DFT results

At the PBEsol + dilute-defect thermodynamics level, TiSi [Pnma] (Ti excess of 0.2 at.%) (remark: the same calculation in r2SCAN missed its lab check on diffusion in compounds; a lower path may exist) shows an effective activation energy at 300 °C of diffusion by the Si antisite-vacancy pair, formation plus migration (along b) of 12.91 eV.
At the RPBE + dilute-defect thermodynamics level, Ta2Si [I4/mcm] (0.2 at.% excess Si) (remark: the same calculation in r2SCAN missed its lab check on diffusion in compounds; a lower path may exist) shows an effective activation energy at 300 °C of diffusion by the Si antisite-vacancy pair, formation plus migration (along c) of 4.12 eV.
According to r²SCAN + dilute-defect thermodynamics, W5Si3 [I4/mcm] (Si excess of 0.2 at.%) (remark: this method missed its lab check on diffusion in compounds; a lower path may exist) has an effective activation energy at 300 °C of diffusion by the Si antisite-vacancy pair, formation plus migration (along c) of 4.12 eV, an effective activation energy at 300 °C of diffusion by the W antisite-vacancy pair, formation plus migration (along c) of 6.95 eV and an effective activation energy at 300 °C of diffusion by the W interstitial, formation plus migration (along c) of 8.15 eV.
At the RPBE + dilute-defect thermodynamics level, RuSi [Pm-3m] (Si excess of 0.2 at.%) (remark: the same calculation in r2SCAN missed its lab check on diffusion in compounds; may depend on the cell's size) shows an effective activation energy at 300 °C of diffusion by the Si antisite-vacancy pair, formation plus migration of 3.45 eV.
At the RPBE + dilute-defect thermodynamics level, LuSi [Cmcm] (Lu excess of 0.2 at.%) (remark: the same calculation in r2SCAN missed its lab check on diffusion in compounds; a lower path may exist) shows an effective activation energy at 300 °C of diffusion by the Si antisite-vacancy pair, formation plus migration (along c) of 10.50 eV.